rev-vdW-DF2 predicts that the reaction Ir(Me-amd)(CO)2* + H* → Ir(CO)2* + HMe-amd* on Al/Ir-terminated IrAl(110) (HMe-amd: N,N'-dimethylacetamidine, Me-amd: N,N'-dimethylacetamidinate) (remark: the saddle is only one stage's, and another may be higher; DFT didn't follow the whole path) has a length of the breaking Ir-N bond in the transition state of 2.09 Å, a d_TS(N-H), forming bond of 1.52 Å, a magnitude of the imaginary vibrational wavenumber at the saddle point, slab kept rigid of 515 cm^-1, a q_ads(TS), net Bader charge of -0.74 e and a ZPE correction to the forward barrier of -0.07 eV.